Calculated properties

At the LAK on r²SCAN geometries level, a Ga atom (neighbours O at 1.87, 1.87 and 1.93 Å; H at 1.55 Å; nearest metal Zn at 2.80 Å; 1.55 Å from the defect) at an O vacancy holding two H (charge 0; as two H on metals; the missing O was bonded to 2 Ga and 1 Zn; nearest metals Ga at 1.7 Å, Ga at 1.9 Å, Zn at 2.0 Å, Zn at 3.0 Å and Ga at 3.1 Å) in non-crystalline Ga-Zn oxide of metal composition Ga:Zn = 2:1 (remark: such values missed their lab check; a learned potential made the glass) shows a quadrupole coupling C_Q of ⁷¹Ga of -25.1 MHz and a field-gradient asymmetry η of 0.25.
At the HSE06 on r²SCAN geometries level, a Ga atom (bonded to 5 O at 1.87 to 2.14 Å) in amorphous Ga-Zn oxide (Ga:Zn = 5:1) (defect-free, quenched sample 7) (remark: such values missed their lab check; a learned potential made the glass) shows a quadrupole coupling C_Q of ⁷¹Ga of -10.5 MHz.
According to LAK on r²SCAN geometries, a Ga atom (with a share of the trapped electrons; neighbours O at 1.87, 1.91 and 1.91 Å; nearest metal In at 2.63 Å; 4.28 Å from the defect) at interstitial H (charge -1; as a hydroxyl; nearest metals Ga at 2.4 Å, In at 2.6 Å, Ga at 2.6 Å, Ga at 2.9 Å and In at 3.2 Å) in amorphous In-Ga oxide (In:Ga = 1:5) (remark: such values missed their lab check; a learned potential made the glass; metals trap two of the electrons, and in HSE06 such forms are almost never as stable as charge +1; includes a lasting rearrangement of the glass) has a quadrupole coupling C_Q of ⁷¹Ga of -24.4 MHz and a field-gradient asymmetry η of 0.57.